crystal & symmetry & system & theory & result \\
\hline
ordered HgSe0.75S0.25 & Amm2, orthorhombic & -4.5% uniaxial deformation along [010], cell otherwise fixed & PBEsol & strain energy Es 12.14 meV atom⁻¹; uniaxial stress (+ tensile, − compressive) -2.973 GPa \\
2H-AlN & - & [0001]–[1-100] shear strain: +1.5% & MS1 & strain energy Es 0.875 meV atom⁻¹; shear component of the stress tensor 1.809 GPa \\
B3N2P & I-4m2, tetragonal & +4.5% uniaxial deformation along [100], cell otherwise fixed & PBEsol & strain energy Es 26.27 meV atom⁻¹; uniaxial stress (+ tensile, − compressive) 23.70 GPa \\
Ga3In2As2Sb3 & R3m, rhombohedral & (10-10) in-plane biaxial strain of -0.5% & r²SCAN0 & strain energy Es 0.589 meV atom⁻¹; average in-plane stress (tensile positive) -0.690 GPa \\
rock-salt SrO & - & -2.4% uniaxial deformation along [111], cell otherwise fixed & r²SCAN+D4 & strain energy Es 5.220 meV atom⁻¹; uniaxial stress (+ tensile, − compressive) -4.099 GPa \\
4H-ZnS & P63mc, hexagonal & ε_[11-20] = -2%, uniaxial & PBEsol & strain energy Es 2.337 meV atom⁻¹; uniaxial stress (+ tensile, − compressive) -1.952 GPa \\
ordered Hg0.5Zn0.5Te & P-4m2, tetragonal & under biaxial strain of +3% in the (001) plane, other dimensions fixed & PET-OMat-S (machine-learned potential) & strain energy Es 13.75 meV atom⁻¹; average in-plane stress (tensile positive) 2.080 GPa \\
RuAl2 & Fddd & +1% biaxial strain in the (100) plane, other dimensions held & r²SCAN & strain energy Es 3.840 meV atom⁻¹; average in-plane stress (tensile positive) 4.369 GPa \\